Calculated properties

According to DFT-PBE, the (100) facet of Pb$_4$SnS$_5$ (I4/mmm) (film 8.5 angstroms in thickness) has an IP of 4.51 eV.